Computed values

delafossite silver indium oxide, cadmium-on-indium substitution, 1 in 7 by DFT (LDA) (remark: doubtful: it includes the strain energy of another functional's geometry) => substitution energy E_sub 2.5 eV
D0c AlPt3, lithium-on-aluminum substitution, 1 in 8 by OFR2 (remark: doubtful: it includes the strain energy of another functional's geometry) => substitution energy E_sub 1.6 eV